| formula | space group | functional | result |
|---|---|---|---|
| tetragonal SnO2 | I4/m | r2SCAN | Sn 5s electron count per atom (filled states) 0.7; occupied Sn 5s band center relative to the valence band maximum -6.09 eV; Sn 5p electron count per atom (filled states) 0.9; occupied Sn 5p band center relative to the valence band maximum -3.36 eV; O 2p electron count per atom (filled states) 5.0; occupied O 2p band center relative to the valence band maximum -1.99 eV |
| orthorhombic Cs3Na2SnP3 | Cmce | r2SCAN+rVV10 | Cs 5p electron count per atom (filled states) 5.9; occupied Cs 5p band center relative to the valence band maximum -9.40 eV; Sn 5s electron count per atom (filled states) 1.3; occupied Sn 5s band center relative to the valence band maximum -7.53 eV; Sn 5p electron count per atom (filled states) 2.3; P 3p electron count per atom (filled states) 4.4 |
| CaNiPd | Imma | r2SCAN | Ni 3d electron count per atom (filled states) 9.0; centroid of the occupied Ni 3d PDOS (EF = 0) -1.40 eV; Pd 4d electron count per atom (filled states) 9.5; centroid of the occupied Pd 4d PDOS (EF = 0) -3.28 eV |
| cubic PdAsSe | P2_13 | r2SCAN | Se 4p electron count per atom (filled states) 4.3; centroid of the occupied Se 4p PDOS (EF = 0) -3.99 eV |
| triclinic HfSe2IBr | P-1 | r2SCAN+rVV10 | Hf 5d electron count per atom (filled states) 2.7; Se 4p electron count per atom (filled states) 4.2; occupied Se 4p band center relative to the valence band maximum -2.88 eV; I 5p electron count per atom (filled states) 5.2; occupied I 5p band center relative to the valence band maximum -2.14 eV; Br 4p electron count per atom (filled states) 5.3 |
| Sr3Ni4Ir2 | C2/m | r2SCAN | Ni 3d electron count per atom (filled states) 8.9; centroid of the occupied Ni 3d PDOS (EF = 0) -1.84 eV; Ir 5d electron count per atom (filled states) 8.3; centroid of the occupied Ir 5d PDOS (EF = 0) -2.71 eV |
| tetragonal LaRu2GeAs | I4mm | r2SCAN | Ge 4s electron count per atom (filled states) 1.3; centroid of the occupied Ge 4s PDOS (EF = 0) -9.34 eV; Ge 4p electron count per atom (filled states) 2.6; centroid of the occupied Ge 4p PDOS (EF = 0) -3.60 eV; As 4s electron count per atom (filled states) 1.5; centroid of the occupied As 4s PDOS (EF = 0) -12.19 eV |
| monoclinic C9H4BrN3S2 | P2_1/c | r2SCAN+rVV10 | S 3p electron count per atom (filled states) 3.4; occupied S 3p band center relative to the valence band maximum -4.06 eV; Br 4p electron count per atom (filled states) 5.0; occupied Br 4p band center relative to the valence band maximum -2.86 eV |